Calculated properties

| formula | symmetry | functional | remark | formation energy [eV/atom] |
|---|---|---|---|---|
| Ca3PbGa4O10 | P1 | WC | doubtful: it includes the strain energy of another functional's geometry | -2.27 |
| Ru2Co | C2/c | PET-OMat-S (machine-learned potential) | - | 0.08 |